Calculated properties

tetragonal AgCuZnSnTe₄ (space group I4̄) by r2SCAN+rVV10 => widest gap in the phonon density of states 8 1/cm
ε-MoO₃ by r2SCAN+rVV10 => widest gap in the phonon density of states 16 1/cm
triclinic CuZnW₂O₈ (space group P1) by DFT (r2SCAN) => widest gap in the phonon density of states 10 1/cm
rhombohedral TlGdS₂ (space group R3̄m) by r2SCAN+rVV10 => widest gap in the phonon density of states 34 1/cm